According to PBEsol+D3(BJ), cubic AlIn3N4 (#221) (remark: doubtful: it includes the strain energy of another functional's geometry) has a formation energy referenced to the Fm-3m phases of InN and AlN of 181.9 meV per atom.